Calculated properties

ordered WTe0.75S1.25 (space group Pm) by LDA => calculated VBM–CBM gap 0.00 eV
zinc metatitanate (ZnTiO3) (space group P-1), (110) facet, thickness t = 11.7 Å by optB86b-vdW => calculated VBM–CBM gap 2.99 eV; vs experiment: bulk ZnTiO3 (R-3): band gap = 3.1 eV
ordered In0.5Ga0.5P (space group P4/mmm) by r2SCAN => calculated VBM–CBM gap 0.00 eV; vs experiment: In0.5Ga0.5P (phase not stated): band gap = 1.83 eV (p-type layer in tandem cell)
CoAl5 (space group P-3m1), (11-20) facet, thickness t = 8.4 Å by HSE06 => calculated VBM–CBM gap 0.00 eV